r2SCAN+rVV10 gives Ba15MnP48 (P1) a formation enthalpy of -0.78 eV per atom.